First-principles data

Crystal	Space group	Case	Method	Remark	Result
Ta2Si	I4/mcm	free-standing 0.48 nm diameter [110] nanowire, 10 atoms per repeat, as Ta6Si4, 300 K, current along the wire	r²SCAN	not checked against measurements; magnetic here, unlike the bulk, perhaps spuriously; another spin state competes	ballistic conductance at E − EF = -0.2 eV 2.02 G₀; ballistic conductance at E − EF = -0.1 eV 1.74 G₀; ballistic conductance at E − EF = +0.1 eV 1.74 G₀; ballistic conductance at E − EF = +0.2 eV 1.95 G₀
niobium disilicide	P6_222	unsupported nanowire of diameter 0.59 nm with its axis along [2-1-10], made, periodic Nb3Si6 cell of 9 atoms, current parallel to the wire, at 300 K	PBEsol + non-self-consistent spin-orbit coupling on rescaled r²SCAN geometries	not checked against measurements; partly reconstructed from the ideal cut; functionals differ widely on its moments	ballistic conductance at E − EF = -0.2 eV 1.31 G₀; ballistic conductance at E − EF = -0.1 eV 1.98 G₀; ballistic conductance at E − EF = +0.1 eV 2.04 G₀; ballistic conductance at E − EF = +0.2 eV 1.16 G₀
Al3Zr	I4/mmm	free-standing 0.81 nm diameter [100] nanowire, D023 structure, 12 atoms per repeat, as Al9Zr3, 300 K, current along the wire	r²SCAN	not checked against measurements; magnetic here, unlike the bulk, perhaps spuriously; functionals differ widely on its moments; its moments gain little, and may vanish with more k-points	ballistic conductance at E − EF = -0.2 eV 4.21 G₀; ballistic conductance at E − EF = -0.1 eV 4.00 G₀; ballistic conductance at E − EF = +0.1 eV 3.27 G₀; ballistic conductance at E − EF = +0.2 eV 3.80 G₀
ZrN	Fm-3m	free-standing 1.07 nm diameter [110] nanowire, 24 atoms per repeat, as Zr12N12, 300 K, current along the wire	RPBE on rescaled r²SCAN geometries	not checked against measurements	ballistic conductance 5.38 G₀; area-normalized ballistic conductance 0.462 ×10¹⁵ S/m²; bulk-normalized ballistic conductance per area 0.415; relative conductivity σ/σ_bulk (constant-τ approximation, same τ for both) 0.184; ballistic conductance fraction max(G↑, G↓)/(G↑ + G↓) 50 %